CoFeTaTi(110) slab (space group #216), 4.2 Å thick layer | r2SCAN+rVV10 (remark: doubtful) | density of states within about 0.2 eV of the Fermi level 0.886 states/eV per atom | spin polarisation near the Fermi level -18.97 % | largest spin moment on one atom 1.515 μB